{"formula": "gas-phase dissociative ionization e⁻ + AuMe3(PMe3) → AuMe2(PMe3)⁺ + CH3 + 2 e⁻", "xc": "B2GP-PLYP-D3(BJ)//ωB97X-D3(BJ)", "remark": "not checked against measurements", "thermochemical onset at 0 K [eV]": 8.18}
{"formula": "gas-phase dissociative electron attachment e⁻ + tBuBr → CH3CBrCH3⁻ + CH3", "case": "parent molecule: tert-butyl bromide", "xc": "PBE0-D3(BJ)//ωB97X-D3(BJ)", "remark": "not checked against measurements", "thermochemical onset at 0 K [eV]": 3.02}
{"formula": "gas-phase DEA reaction CH3CF2CH3 + e⁻ → CH3CFCH3 + F⁻", "case": "parent molecule: 2,2-difluoropropane", "xc": "PBE0-D3(BJ)//ωB97X-D3(BJ)", "remark": "not checked against measurements", "thermochemical onset at 0 K [eV]": 1.80}
{"formula": "the gas-phase dissociative ionization e⁻ + SbOBr → SbO⁺ + Br + 2 e⁻", "xc": "ωB97M-V//ωB97X-D3(BJ)", "remark": "not checked against measurements", "thermochemical onset at 0 K [eV]": 10.89}